Simulation summary

compound; symmetry; system; method; remark; result
isolated Au adatom on Pt(100); -; -; r2SCAN+rVV10; -; "nearest-neighbour distance to Pt at the saddle point for the most facile hop 2.57 Å; height above the topmost atom of the clean surface at the saddle point of the lowest-barrier hop 2.09 Å; q_Bader at the saddle point of the easiest hop -0.01 e; size of the adatom's Hirshfeld spin moment at the activated state of the easiest hop 0.00 μ_B"
beta-silicon nitride; P6_3/m, #176; Hf-Hf pair (Hf_Si–Hf_Si), charge -1, spin 1/2, about C1 symmetry, nucleus: Hf with 5 N at 1.98 to 2.79 Å, part of the defect and with the most spin, mean of 2 alike; HSE06 hybrid DFT; -; "spin density integrated over the atom's Voronoi cell 0.285 electrons; s contribution to the site's PAW-sphere spin magnetisation 0.003 electrons; net p-electron spin within the atom's projector augmented-wave sphere 0.009 electrons; atomic d spin population ρ_d (PAW sphere) 0.192 electrons"
amorphous oxide of Ga and Zn in the atomic ratio 2:1; -; "O atom (of a hydroxyl; neighbours Ga at 1.88 Å (which has 5 O), Zn at 1.90 Å (4 O); H at 0.989 Å; 0.99 Å from the defect) at interstitial H (charge +1; as a hydroxyl; nearest metals Ga at 2.4 Å, Zn at 2.5 Å, Zn at 2.6 Å, Ga at 2.7 Å and Ga at 3.0 Å)"; LAK ΔSCF on r2SCAN geometries; "a learned potential made the glass; includes a lasting rearrangement of the glass; without the cell's charged background, about 0.2 eV higher per unit of positive charge"; O 1s XPS binding energy shift vs. the mean over O atoms in the defect-free film 0.49 eV
glassy Hf2Si2O5N2; -; reaction Hf-N + H2 → Hf-H + H-N of one molecule with one Hf-N bond, at one 2.22 Å bond picked as typical, with the attacked Hf bonded to 3 O and 4 N, and the leaving N to 4 Hf at angles of 94°, 112° and 113° to the bond; PBE0-D3(BJ) on r2SCAN+rVV10 geometries; "a learned potential made the glass; the attacked bond doesn't fully break"; "computed zone-centre energy gap of the cell at the reaction's saddle point 4.91 eV; computed E_g(Γ) of the product cell 4.86 eV"